Q: What does BEEF-vdW on rev-vdW-DF2 geometries give for an ordered monolayer of the phosphonic acid C18H39O3P (R-PO(OH)2 → RPO3* + H2, R = octadecyl) on clean Mo(110) (molecules packed at 4.09 per nm², 2 to a cell) (remark: this kind of calculation missed its lab check; such changes were mostly too negative)?
A: The work function shift ΔΦ on coating is -1.32 eV.

Task: estimate the BEEF-vdW on rev-vdW-DF2 geometries result for an ordered monolayer of the amine C6H7N (R-NH2 → RNH2*, R = phenyl) on clean Cu(111) (molecules packed at 3.64 per nm², 1 to a cell) (remark: this kind of calculation missed its lab check; such changes were mostly too negative).
Answer: work function shift ΔΦ on coating -1.67 eV